DFT results

1. CoSnO3 (R-3): revTPSS net magnetic moment μ 0.6 μB per atom
2. rhombohedral FeO6Sb2Sc (#160): SCAN (remark: not the ground state) reciprocal of the direction-averaged inverse hole effective mass 1.280 m₀, largest atomic spin magnetic moment 4.113 Bohr magnetons
3. δ-AuSn (P63/mmc): LAK (remark: doubtful) electronic DOS in a window of about ±0.4 eV centered on the Fermi energy 0.284 states/eV per atom
4. silica, (110) slab, about 11 Å thick: DFT-LDA E_vac − E_CBM 4.8 eV